Simulation summary

[r2SCAN] monoclinic BeGeN4SnZn (space group Pc, monoclinic), (100) face: γ_surf = 1.8 J m-2
[r²SCAN+rVV10, against HSE06's band edges] triclinic As2S11 (space group P1, triclinic), P replacing S: donor level below the CBM = 2.23 eV, acceptor energy level EA measured from the top of the valence band = 1.25 eV, deepest defect energy level (above the VBM or below the CBM, whichever is closer) = 1.25 eV, peak emission energy Eem of the defect = 1.22 eV, classical energy barrier to non-radiative capture at the defect = 1.06 eV
[r2SCAN] orthorhombic BaCsGe4Sr2 (space group Pmmn, orthorhombic), (001) face: γ_surf = 0.1 J m-2
[r2SCAN] cubic As2Cu3Ga5S6 (space group I-43m, cubic), without spin polarization: mean atomic volume = 20 Å^3/atom